Computed values

Compound; Symmetry; Method; Magnetic moment per atom [Bohr magnetons per atom]
LuCuO2; R-3m; r2SCAN+U; 0.00
Mg3Au2In; Pmc21; r2SCAN meta-GGA; 0.00